Na2CrO4 (I-42m) / PET-OMat-S (machine-learned potential) / elastic constant C44 7.97 GPa / Poisson's ratio (Hill average) 0.379 / longitudinal speed of sound in a polycrystal 4.124 km/s / transverse speed of sound in a polycrystal 1.820 km/s / elastic Debye temperature 232.7 K
Al1 As4 Ga7 P4 (R3m) / PET-OMat-S (machine-learned potential) / elastic constant C44 38.09 GPa / Poisson's ratio (Hill average) 0.237 / Vickers hardness (empirical estimate) 6.444 GPa
KTl2TaSe4 (I-42m) / MACE-MPA-0 (machine-learned potential) / elastic constant C44 2.54 GPa / Poisson's ratio (Hill average) 0.377
Co2 Ni7 (P-31m) / EAM (force field) / elastic constant C44 69.60 GPa / Poisson's ratio (Hill average) 0.305 / longitudinal speed of sound in a polycrystal 5.668 km/s / transverse speed of sound in a polycrystal 3.000 km/s / elastic Debye temperature 449.5 K
Al3 F4 Ga1 S4 (P3m1) / PET-MAD-S 1.6+D3(BJ) (machine-learned potential) / elastic constant C44 15.03 GPa / highest zone-centre vibration of the computed cell 822.9 cm⁻¹ / energy of mixing from GaSF and AlSF in the P3m1 structure -1.454 meV/atom / Poisson's ratio (Hill average) 0.256
Co2 Fe2 Mn3 (R3m) / MEAM (force field) / elastic constant C44 44.79 GPa / Poisson's ratio (Hill average) 0.355 / longitudinal speed of sound in a polycrystal 5.496 km/s / transverse speed of sound in a polycrystal 2.607 km/s / elastic Debye temperature 384.2 K
Al1 Co2 W1 (P4/mmm) / MACE-MPA-0 (machine-learned potential) / elastic constant C44 149.3 GPa / Poisson's ratio (Hill average) 0.294 / longitudinal speed of sound in a polycrystal 6.194 km/s / transverse speed of sound in a polycrystal 3.343 km/s / elastic Debye temperature 481.5 K
TiVSn (I4/mmm) / PET-MAD-S 1.6 (machine-learned potential) / elastic constant C44 52.24 GPa / Poisson's ratio (Hill average) 0.323
Bi1 Sn4 Te5 (I4/m) / PET-MAD-S 1.6 (machine-learned potential) / elastic constant C44 6.36 GPa / Poisson's ratio (Hill average) 0.311
Ca1 Mg1 P1 (I4/mmm) / DFT (PBEsol) / elastic constant C44 42.85 GPa / Poisson's ratio (Hill average) 0.188 / longitudinal speed of sound in a polycrystal 6.900 km/s / transverse speed of sound in a polycrystal 4.278 km/s / elastic Debye temperature 511.0 K
Co1 Ni3 Pt2 (P3m1) / PET-OMat-S (machine-learned potential) / elastic constant C44 78.61 GPa / Poisson's ratio (Hill average) 0.306 / longitudinal speed of sound in a polycrystal 4.983 km/s / transverse speed of sound in a polycrystal 2.637 km/s / elastic Debye temperature 375.8 K
t-lanthanum vanadate / HSE06 hybrid DFT / elastic constant C44 38.16 GPa / Poisson's ratio (Hill average) 0.356 / longitudinal speed of sound in a polycrystal 5.989 km/s / transverse speed of sound in a polycrystal 2.829 km/s / elastic Debye temperature 383.3 K
MnFe8Co3Ni4 (P4mm) / PET-OMat-S (machine-learned potential) / elastic constant C44 105.5 GPa / Poisson's ratio (Hill average) 0.282
As1 Na5 O4 Te1 (P4/nmm) / MACE-MPA-0+D3(BJ) (machine-learned potential) / elastic constant C44 17.42 GPa / highest zone-centre vibration of the computed cell 822.4 cm⁻¹ / Poisson's ratio (Hill average) 0.296 / longitudinal speed of sound in a polycrystal 4.296 km/s / transverse speed of sound in a polycrystal 2.311 km/s / elastic Debye temperature 284.2 K
CaSc4Zn5 (P4/mmm) / PET-OMat-S (machine-learned potential) / elastic constant C44 50.82 GPa / Poisson's ratio (Hill average) 0.257 / longitudinal speed of sound in a polycrystal 4.930 km/s / transverse speed of sound in a polycrystal 2.821 km/s / elastic Debye temperature 344.4 K
Cu1 Pd2 Sc3 (P4/mmm) / SevenNet-l3i5 (machine-learned potential) / elastic constant C44 22.36 GPa / Poisson's ratio (Hill average) 0.397 / longitudinal speed of sound in a polycrystal 4.610 km/s / transverse speed of sound in a polycrystal 1.906 km/s / elastic Debye temperature 245.7 K
Ga1 Hg2 Li1 Te4 (I-42m) / PET-MAD-S 1.6 (machine-learned potential) / elastic constant C44 18.93 GPa / Poisson's ratio (Hill average) 0.324 / longitudinal speed of sound in a polycrystal 2.820 km/s / transverse speed of sound in a polycrystal 1.438 km/s / elastic Debye temperature 150.0 K
Al5 Co2 Cu1 Ru2 (P4/mmm) / SevenNet-l3i5 (machine-learned potential) / elastic constant C44 65.69 GPa / Poisson's ratio (Hill average) 0.337 / longitudinal speed of sound in a polycrystal 6.011 km/s / transverse speed of sound in a polycrystal 2.981 km/s / elastic Debye temperature 426.1 K
Cr3B2 (P4/mbm) / SevenNet-l3i5 (machine-learned potential) / elastic constant C44 187.5 GPa / Poisson's ratio (Hill average) 0.289 / longitudinal speed of sound in a polycrystal 8.728 km/s / transverse speed of sound in a polycrystal 4.755 km/s / elastic Debye temperature 757.9 K
H2 S1 Sr2 (P-3m1) / DFT (PBEsol) / elastic constant C44 31.87 GPa / Poisson's ratio (Hill average) 0.238 / longitudinal speed of sound in a polycrystal 4.942 km/s / transverse speed of sound in a polycrystal 2.899 km/s / elastic Debye temperature 350.0 K
Ag2 Pd7 (P-31m) / SevenNet-l3i5 (machine-learned potential) / elastic constant C44 38.25 GPa / Poisson's ratio (Hill average) 0.362 / longitudinal speed of sound in a polycrystal 4.353 km/s / transverse speed of sound in a polycrystal 2.023 km/s / elastic Debye temperature 269.7 K
Cu2 Ga2 La1 Mg1 (P-3m1) / MACE-MPA-0 (machine-learned potential) / elastic constant C44 30.06 GPa / Poisson's ratio (Hill average) 0.272 / longitudinal speed of sound in a polycrystal 4.206 km/s / transverse speed of sound in a polycrystal 2.355 km/s / elastic Debye temperature 290.6 K
Ba3Fe2O8 (R-3m) / CHGNet 0.3.0 (machine-learned potential) / elastic constant C44 22.24 GPa / Poisson's ratio (Hill average) 0.416
Br6 Ca1 Cs1 Sb1 (P312) / MACE-MPA-0 (machine-learned potential) / elastic constant C44 3.33 GPa / Poisson's ratio (Hill average) 0.319 / longitudinal speed of sound in a polycrystal 2.169 km/s / transverse speed of sound in a polycrystal 1.119 km/s / elastic Debye temperature 104.8 K